DFT results

At the rev-vdW-DF2 level, the band of the O-C stretch of CH3 bonded to O (one mode per cell) at the reacting site after the step O-H* + Hf(MeCp)2Me(OMe) → O-Hf(MeCp)Me(OMe)* + MeCpH on α-cristobalite SiO2(101) with 4.9 single silanols per nm² (1.6 nm² cell) (remark: not checked against measurements; the product may have lower forms) shows an IIR per cell (E ⊥ surface) of 40 km/mol.